Computed values

[HSE06] ZnBe2Se3 in Cc, (010) slab, film thickness 5.6 Å: electron affinity χ = 3.44 eV
[PET-OMAD-S (machine-learned potential)] V3Ti5N2 in I4/mmm: average volume per atom = 13.1 A^3/atom